Simulation summary

rigid-ion Morse (force field) predicts that Mg₃ZnO₄ (space group Cm) has an average volume per atom of 12.0 Å3/atom.

HSE12 predicts that the (110) surface of Ba₂CuZn (space group Amm2) (slab thickness = 9.8 Å) has an electron work function of 2.38 eV.

GGA-PBEsol predicts that the (100) surface of HfSnSe₂Te₂ (space group C2/m) (slab thickness = 6.2 Å) has a mean density of states in a window of roughly ±0.2 eV centred on EF of 0.274 states/eV per atom.

optB86b-vdW gives the point defect Pt_Ru in NbRuCoAg (space group Pmmm) (doped with 25% platinum) a mean density of states in a window of roughly ±0.4 eV centred on EF of 0.713 states/eV per atom, a total spin magnetic moment of the cell of 1.095 μ_B and a largest local spin magnetic moment μ_spin of 0.322 μ_B.

HSE06 hybrid DFT gives Mn substituting for Mg (site 1 of 2) in Mg2SiO4 (space group P-3m1) (1 in 12) (remark: doubtful: it includes the strain energy of another functional's geometry) a substitution energy of 1.58 eV.

MN12-L gives the point defect Hf_Sc in Sc₂Pt₃Al (space group R3̄m) (doped with 25% hafnium) a mean density of states in a window of roughly ±0.4 eV centred on EF of 0.549 states/eV per atom.

r2SCAN meta-GGA gives the point defect Te_Se (next to 1 Se) in LaSe₂ (lanthanum diselenide) (space group P2₁/c) (1/16 substitution) a cell length a of 8.657 Å, a unit-cell edge length b of 4.303 Å, a c of 8.613 Å, an average distance from the dopant atom to the nearest neighboring atom of 2.658 Å and a ΔV/V (per-atom volumes) of 1.325 %.

r²SCAN+SOC predicts that the (101̄0) surface of Hf₃Rh₂PdAl₃ (space group P6̄2m) (slab thickness = 18.5 Å) has a mean density of states in a window of roughly ±0.2 eV centred on EF of 0.588 states/eV per atom.